First-principles data

## BaCdS2 (Pnma)
r2SCAN+rVV10 results
remark: without LO-TO splitting
top optical phonon: 317 cm-1

## W2CoB2 (Immm)
r2SCAN meta-GGA results
plasma energy (a): 4.4 eV
plasma energy (b): 5.2 eV
plasma energy (c): 3.8 eV

## AsCaSbSrZn (Cmc2_1)
r2SCAN+rVV10 results
rms displacement along one axis at 0 K (Sr): 0.046 Å
rms displacement along one axis at 0 K (Ca): 0.051 Å
rms displacement along one axis at 0 K (Zn): 0.050 Å
rms displacement along one axis at 0 K (Sb): 0.039 Å
rms displacement along one axis at 0 K (As): 0.042 Å

## AsKSn (P6_3mc), free carriers (electrons)
HSE06+SOC results
Seebeck coefficient at 900 K (doping 1e+18 per cm³): -533 μV/K
Seebeck coefficient at 900 K (doping 1e+19 per cm³): -365 μV/K
Seebeck coefficient at 900 K (doping 1e+20 per cm³): -231 μV/K
Seebeck coefficient at 900 K (doping 1e+21 per cm³): -105 μV/K